Computed values

r2SCAN meta-GGA predicts that an In atom (bonded to 5 O; 2.95 Å from the defect) at an O vacancy holding two H (charge +2; as one H on metal and a hydroxyl; the missing O was bonded to 2 In and 1 Ga; nearest metals Ga at 1.8 Å, In at 2.3 Å, In at 2.9 Å, In at 3.7 Å and Ga at 3.7 Å) in amorphous In-Ga oxide (In:Ga = 1:1) (remark: not checked against measurements; a learned potential made the glass; without the cell's charged background, about 0.2 eV higher per unit of positive charge; with the core hole its sign may differ) has an In 1s binding energy shift in the initial-state approximation, relative to the In mean in the pristine film of 0.81 eV and a ΔE<sub>B</sub>(In 1s, initial state) with respect to the same site in the defect-free cell of 0.52 eV.

r2SCAN meta-GGA predicts that the Zn<sub>Ti</sub> defect in anatase (titanium(IV) oxide) (M<sub>tot</sub> = 1 μ_B at q = -1, M<sub>tot</sub> = 0 μ_B at q = -2) (remark: one charge is never the lowest (negative U); this method missed its lab check) has a trap level E<sub>t</sub> − E<sub>v</sub> (-1/-2) of 0.30 eV and a trap depth E<sub>c</sub> − E<sub>t</sub> (-1/-2) of 2.22 eV.

LAK on r2SCAN geometries gives an In atom (bonded to 5 O at 2.09 to 2.21 Å) in a-InGaZnO (In:Ga:Zn = 1:1:4) (quenched structure 5, no defects) (remark: such values missed their lab check, which had only other elements; a learned potential made the glass) a ¹¹⁵In C_Q of 251 MHz.

r2SCAN meta-GGA gives cadmium interstitial migration in AlTa<sub>2</sub>C (P6<sub>3</sub>/mmc) (remark: not checked against measurements) an in-plane migration barrier, (001) plane of 0.16 eV, an upper bound on the barrier to 3D long-range migration, E<sub>m</sub> of 11.31 eV and a formation energy of the highest transition state for Cd migration, referenced to bulk Cd of 3.34 eV.

RPBE on r2SCAN geometries gives Si on Mo's site at the stacking fault on (110) in MoSi2 (I4/mmm) (with a shift of 1/4[1-11]) (remark: not checked against measurements; a lower structure may be missing) a segregation energy at the site closest to the fault plane (negative = bound) of -0.448 eV.

rev-vdW-DF2 gives Al(EtCp)I2 adsorbed on Al-terminated Ni2Al3(10-11) (remark: this method missed its lab check; an adsorbate's ring lies on the surface, and has nearly left its metal; some starts fell apart, so it may be short-lived) an adsorption energy, with more negative values meaning stronger binding of -2.92 eV and a formation energy ΔE<sub>f</sub> with respect to solid aluminum and gaseous CH<sub>4</sub>, HI and H<sub>2</sub> of 2.01 eV.

a mean-field microkinetic model on optB88-vdW//rev-vdW-DF2 (worse than guessing on published processes) gives thermal ALD of Mo on Mo(111) using bis(ethylbenzene)molybdenum followed by CH<sub>3</sub>OH (doses: 10 Pa for 2 s then 100 Pa for 10 s, with 5 s purges, PhEt: ethylbenzene) (remark: this model missed its lab check; the precursor already loosens a ligand as it lands; the model has no sink for the precursor's carbon, so any that stays limits growth; no growth of Mo, with solid C favoured; that may be false, as this functional puts deposition too far uphill) a net GPC (Mo, 100 °C) of 0.00 atoms/nm², a net GPC (Mo, 200 °C) of 0.00 atoms/nm², a net GPC (Mo, 300 °C) of 0.00 atoms/nm² and a net GPC (Mo, 400 °C) of 0.00 atoms/nm².

ωB97X-D3(BJ) predicts that SiCl<sub>2</sub>F<sub>2</sub> + HF → SiClF<sub>3</sub> + HCl (gas-phase protonolysis) has a 298 K reaction entropy at 1 bar of -2.1 J/(mol K) and a ΔZPVE from reactants to products of -3.2 kJ/mol.

HSE06-D3(BJ)//r2SCAN+rVV10 predicts that the etch step (*O)2SiF2 + HF(g) + H2O(g) → (*O)SiF3 + *OH + H2O(g) (HF breaking the Si-O back bond, with H2O as the proton's relay; once the site has reacted with 1 HF) on SiO<sub>2</sub> (amorphous, F coverage 4.1 nm⁻²) (central Si with r(Si–F) = 1.56, 1.57 Å and r(Si–O) = 1.60, 1.60 Å before reaction, scissile bond 1.60 Å, A<sub>cell</sub> = 1.45 nm²) (remark: not checked against measurements; one patch of a glass that a learned potential made; one site of one small amorphous model; the surface is metastable, as it has a lower form) has an E<sub>coads</sub> (both molecules before reaction, negative when bound) of -0.88 eV, a reaction energy from separated reactants to separated products of -0.60 eV, a reaction energy from separated reactants to adsorbed products of -1.12 eV and a desorption energy E<sub>des</sub> of the volatile product of 0.52 eV.

r2SCAN meta-GGA predicts that a Zn atom (bonded to 4 O; 2.70 Å from the defect) at interstitial H (charge -1; as H on metal; nearest metals Zn at 1.5 Å, Zn at 2.0 Å, Zn at 2.7 Å, Zn at 2.8 Å and Zn at 3.0 Å) in amorphous Ga-Zn oxide (Ga:Zn = 1:5) (remark: not checked against measurements; a learned potential made the glass; usually not the lowest form at this charge; without the cell's charged background, about 0.2 eV higher per unit of positive charge; with the core hole its sign may differ) has a Zn 1s binding energy shift in the initial-state approximation, relative to the Zn mean in the pristine film of -0.08 eV and a ΔE<sub>B</sub>(Zn 1s, initial state) with respect to the same site in the defect-free cell of 0.04 eV.

r2SCAN+rVV10 predicts that a gain peak (mostly the C-O stretch of CO bonded to Mo; the 3rd highest in wavenumber of 3 such) in the infrared difference spectrum (after less before, reacting groups only, field normal to the surface, 20 cm-1 line width) of the step Mo(CO)6 → Mo(CO)5* + CO* on bare Cu(111) (0.9 nm² cell) (remark: not checked against measurements; the product may have lower forms) has an IR intensity gain per cell, expressed as a single line of equal peak height of 1.4 km/mol.

LAK on r2SCAN geometries gives an O atom (bonded to 2 In and 2 Zn; 3.77 Å from the defect) at an O vacancy (charge 0; the missing O was bonded to 4 In; nearest metals In at 1.4 Å, In at 2.0 Å, In at 2.4 Å, In at 2.8 Å and Zn at 3.7 Å) in amorphous ternary oxide containing indium and zinc in a mole ratio of 2 to 1 (remark: such values missed their lab check; a learned potential made the glass) a ¹⁷O quadrupole coupling constant (C_Q) of -1.81 MHz.

HSE06 hybrid DFT predicts that the Mo<sub>i</sub> defect in trigonal tellurium (P3<sub>1</sub>21) (chemical potentials referenced to the elemental phases) (remark: an unsure finite-size correction; a lower state may be missing; a hybrid suits this metal reservoir poorly; not checked against measurements) has a ground-state defect charge for E<sub>F</sub> − E<sub>V</sub> = E<sub>g</sub>/2 of 1 e.

optB88-vdW on rev-vdW-DF2 geometries gives an ordered monolayer of the carboxylic acid C5H10O2 (R-COOH → RCOO* + ½ H2, R = butyl) on bare Nb(110) surface (4.34 × 10¹⁴ molecules/cm², 1 per cell) (remark: this kind of calculation missed its lab check; such changes were mostly too negative; noisy by about 0.05 eV; a carboxylate has bent over, and binds through its carbon too) a coating-induced work function change of -1.16 eV.

HISS predicts that Au on Si's site near the interface of SiO2 on Si(001) (3.6 Å into the Si from interface 1) (remark: one site in one model; one charge is only metastable) has an E(-1/-2) − E<sub>V</sub>, with E<sub>V</sub> of Si of 1.59 eV.

r2SCAN+rVV10 predicts that CH<sub>4</sub> adsorbed on Ge(111)-(1×1)-Cl with monolayer Cl termination of the top Ge atoms (adsorbed as the whole molecule, 0.80 per square nanometre) has a shortest nonbonded H···Cl distance between adsorbate H and surface Cl of 3.27 Å and a largest change in carbon-hydrogen bond length on adsorption of 0.001 Å.